scandium gallium telluride (Sc₆GaTe₂) (P-62m) was studied in PBE (remark: doubtful: it includes the strain energy of another functional's geometry), where its heat of formation equals -0.71 eV per atom.
Within PET-OMat-S+D3(BJ) (machine-learned potential), Al2PAs (R3m) is found to have a C44 of 37.54 GPa.
fluorite-type CoSi2 (Fm-3m) was studied in LDA (remark: without LO-TO splitting), where its top zone-centre optical mode equals 349 cm^-1.
Li4NbCu3O8 (C2/m) (+1.5% biaxial strain in the (001) plane) was studied in PBEsol, where its theoretical energy gap equals 0.00 eV.
In4PAs3 (R3m) was studied in GFN1-xTB (tight binding), where its lowest optical-branch frequency at the BZ center (negative for an imaginary mode) equals 10.86 cm^-1.
Within PBEsol, Na₂Mg₂SiSe (Pmm2) is found to have a mass density of 2.087 g/cm^3, an average nearest-neighbor distance of 2.756 Å, a lattice parameter along the a axis of 4.509 Å, a b-axis length of 4.682 Å, a c-axis lattice parameter of 7.596 Å and a ⟨dNN⟩ (Si site, 3-fold coordination) of 2.536 Å.
Within MACE-MPA-0 (machine-learned potential), tin zirconium titanium oxide (Sn₂ZrTiO₆) (P4mm) (remark: doubtful: it relaxed to a cell whose proportions differ from the given one's by over 8%) is found to have a lowest optical-branch frequency at the BZ center (negative for an imaginary mode) of -38.72 cm^-1.
Within AM05, zinc antimonide (Zn₃Sb₂) (Pn-3m) is found to have a volume per atom of 24.5 Å^3/atom.